- K3Na4Hg4 in Immm, No. 71: DFT (r2SCAN) shortest Hg–Hg distance 2.94 Å, distance between the nearest sodium and mercury atoms 3.19 Å, distance between the nearest potassium and mercury atoms 3.62 Å
- Zr2Ni7 in C2/m, No. 12: DFT (r2SCAN) shortest Ni–Ni distance 2.32 Å, distance between the nearest zirconium and nickel atoms 2.69 Å
- LaZnInTe3 in Cmcm, No. 63: r²SCAN+rVV10 distance between the nearest zinc and tellurium atoms 2.66 Å, distance between the nearest lanthanum and tellurium atoms 3.20 Å, distance between the nearest indium and tellurium atoms 3.42 Å
- MnFePd14 in P4/mmm, No. 123: DFT (r2SCAN) distance between the nearest iron and palladium atoms 2.71 Å, shortest Pd–Pd distance 2.72 Å, distance between the nearest manganese and palladium atoms 2.73 Å